{"formula": "(112̄0) rhombohedral C3 Mo1 N1 Ti3 surface", "sg": "R3m", "case": "slab thickness = 4.5 Å", "xc": "hybrid DFT (HSE06)", "DOS within ~0.2 eV of E_F [states/eV per atom]": 0.245}